Calculated properties

vdW-DF-cx run on Mg3Zn4S3Se4 (space group No. 44), -1.5% biaxial strain in the (001) plane finished: atomic volume = 23 Å3/atom
PBE+D3(BJ) run on InGa3Te4 (space group P3m1) finished: atomic volume = 31 Å3/atom